Crystal & Space group & System & Method & Remark & Result \\
\hline
fluorinated rutile SnO$_2$(110) (9.3 F/nm²) & - & reaction Sn* + 4 F* + 3 Sn(acac)2(g) → Sn vacancy + SnF(acac)3(g) + 3 SnF(acac)(g) at a top Sn atom (originally bonded to 5 O and 1 F), 1.29 nm² cell & r2SCAN+rVV10 & this method missed its lab check on which materials etch; sensitive to the slab's thickness & overall reaction energy, normalized per atom removed 4.91 eV \\
the gas-phase dissociative ionization e⁻ + GaFBr → GaF⁺ + Br + 2 e⁻ & - & - & r2SCAN-D4//ωB97X-D3(BJ) & not checked against measurements & thermodynamic threshold energy at 0 K 12.07 eV \\
rutile TiO2 with 1 Be for Ti and 1 W for Ti in 8 formula units & - & lowest arrangement found, stress-free, space group P1, the ideal rutile cell's axes a ≤ b & LDA & not checked against measurements; the rutile cell is partly reconstructed; undoped rutile TiO2 comes out much too soft; includes local shifts around the defects & average a-axis polar displacement of titanium atoms 0.052 angstrom; average polar displacement of Ti along b 0.005 angstrom; average Ti polar off-centering along c 0.078 angstrom \\
electron-impact fragmentation of SnHBr$_2$ gas into the cation SnBr$_2$⁺ and the atomic anion H⁻ & - & - & PBE0-D3(BJ)//ωB97X-D3(BJ) & not checked against measurements & thermodynamic threshold energy at 0 K 9.88 eV \\
diamond cubic Si & Fd-3m & N on Si's site next to a vacancy of Si, in the lowest form on its migration path & PBEsol & the same calculation in r2SCAN missed its lab check & relaxation volume in charge state 0 -37.0 Å3 \\
Si-Si bond cleavage in Si(SiH$_3$)(OH)F-SiH$_3$ (a cluster model of silicon) by OH⁻ in aqueous solution & - & 3 further explicit waters, etchant at 1 mol/L, associative path & ωB97M-V/C-PCM//B3LYP-D4 & this method missed its lab check & ΔG of the reactant complex vs. separated reactants (25 °C) -28.0 kJ mol⁻¹; Gibbs activation energy ΔG‡ of TS1 measured from the separate reactants (2 H transfers with formation of the Si-O bond, 25 °C) 8.9 kJ mol⁻¹; ΔG(INT1, adduct) at 25 °C relative to separated reactants -30.8 kJ mol⁻¹; Gibbs free energy of TS2 (Si–Si bond cleavage) relative to the separated reactants at 25 °C -20.3 kJ mol⁻¹; ΔG of the second intermediate vs. separated reactants (bond broken, new group bound to the center, 25 °C) -37.6 kJ mol⁻¹; Gibbs energy ΔG of transition state 3 (hydrogen transfer step) with respect to infinitely separated reactants at 25 °C -36.4 kJ mol⁻¹ \\
two-atom system of uncharged O and Pb in free space & - & lowest electronic state found & scalar-relativistic r2SCAN & - & energy gap between the two lowest electronic configurations found at 0.2 Å 0.59 eV; energy gap between the two lowest electronic configurations found at 0.25 Å 0.55 eV; energy gap between the two lowest electronic configurations found at 0.3 Å 0.40 eV; energy gap between the two lowest electronic configurations found at 0.35 Å 0.04 eV; energy gap between the two lowest electronic configurations found at 0.6 Å 0.27 eV; energy gap between the two lowest electronic configurations found at 0.7 Å 0.83 eV \\
ordered Hf$_{0.5}$Zr$_{0.5}$O$_2$ & Pc, no. 7 & complex formed by C on the O site and an O-site vacancy ($\mathrm{C_{O}}$–$\mathrm{V_{O}}$), polar orthorhombic phase, Hf and Zr in alternate (001) planes, charge +2, on the O site with 2 Hf at 2.04 to 2.14 Å and 1 Zr at 2.17 Å and the O site with 2 Zr at 2.03 to 2.16 Å and 1 Hf at 2.13 Å & r²SCAN & - & Q_Hf (Bader, single atom at r = 1.8 Å from the defect centre) 2.49 e; Q_O (Bader, single atom at r = 2.0 Å from the defect centre) -1.18 e; Q_Zr (Bader, single atom at r = 2.4 Å from the defect centre) 2.48 e; Q_O (Bader, single atom at r = 2.4 Å from the defect centre) -1.33 e; Q_Hf (Bader, single atom at r = 2.7 Å from the defect centre) 2.55 e; Q_O (Bader, single atom at r = 3.1 Å from the defect centre) -1.33 e \\
pristine Co(0001) & - & ordered monolayer of the sulfonic acid C4H10O3S (R-SO3H → RSO3* + ½ H2, R = butyl) & optB88-vdW on rev-vdW-DF2 geometries & not checked against measurements; a small difference, which magnifies errors & grafting energy per additional molecule between grafting densities of 3.17 and 3.81 nm⁻² (negative = favourable) -1.6 eV; grafting energy per additional molecule between grafting densities of 3.81 and 4.76 nm⁻² (negative = favourable) -2.3 eV \\
AlMe2Cl adsorbed on 4H-SiC(0001), with one OH on each top Si atom & - & coverage 1.02 per nm², intact & RPA@PBEsol//r2SCAN+rVV10 & not checked against measurements; an idealized termination; counts from the monomer, though the vapour can be largely dimers & adsorption energy (negative if bound) -0.76 eV \\
H_i in an a-HfO$_2$ stack between TaN(001) electrodes with 4.8 O/nm² in excess & - & 1.8 Å from the electrode's outer plane at interface 1, 8.0×10¹³ per cm² & HSE06 & one site in one model; not checked against measurements & E$_f$ at the electrode's E$_F$ (H$_2$ molecule reference) 0.34 eV \\
diamond(100)(2×1) + 15.8 O/nm², adsorbed on the bare symmetric-dimer surface & - & reaction 1/2 O2(g) → O(surface), 1.01 nm² cell & RPBE//r2SCAN+rVV10 & r2SCAN+rVV10 missed its lab check on metals; a rebuilt layer, which a real surface needn't reach; r2SCAN+rVV10's magnetism here may be an artefact & average reaction energy from zero to this coverage -2.53 eV; coverage-averaged reaction energy, 7.9 nm⁻² → this coverage -2.68 eV \\
α-Al$_2$O$_3$(0001) slab with a fluorinated surface holding 15.3 F per nm² & - & ligand transfer F* + Si(CH3)3(NMe2) → NMe2* + SiF(CH3)3, which hands NMe2 to a top Al atom (originally bonded to 3 O and 3 F), 1.37 nm² cell & r2SCAN+rVV10 & not checked against measurements; a surface atom is also pulled from its site; the product has a lower form & ΔE (separated reactants → separated products) 2.44 eV; E$_{des}$ of the gaseous product 0.89 eV \\
Ir/W(110), single adatom at a close-packed step & - & - & transition-state theory on PBEsol with r2SCAN+rVV10's prefactor & the same calculation in r2SCAN+rVV10 missed its lab check on barriers & hopping rate per path for step descent at 25 °C 3.3e-10 s⁻¹; hopping rate per path for step descent at 100 °C 7e-06 s⁻¹; hopping rate per path for step descent at 250 °C 0.59 s⁻¹; hopping rate per path for step descent at 400 °C 320 s⁻¹ \\
equilibrium [BiCl$_3$(H$_2$O)$_3$](aq) + Cl⁻(aq) ⇌ [BiCl$_4$(H$_2$O)$_2$]⁻(aq) + H$_2$O & - & - & ωB97M-V/SMD//B3LYP-D4 with no outer waters & this method missed its lab check; the method's mean absolute error on like measurements is 8.1 log units & log10 of the stability constant at 25 °C 6.7; standard molar Gibbs energy of reaction at 25 °C -38.4 kJ mol⁻¹ \\
the reaction CH3NH2* → CH3* + NH2* on Al/Co-terminated CoAl(110) & - & - & r2SCAN+rVV10//rev-vdW-DF2 & the same calculation in rev-vdW-DF2 missed its lab check; the slab's lower magnetic state isn't used & activation energy from the adsorbed reactant 2.19 eV; energy of the activated complex relative to the reactant in the gas phase 0.90 eV \\